C2Cs2Pt in No. 164, (11-20) surface, 5.8 Å thin film by PBEsol -> ionization potential (IP) 1.04 eV